Ti2CN (R-3m) | the RPA on the bulk modulus (on r2SCAN's orbitals) | bulk modulus by the RPA: 275 GPa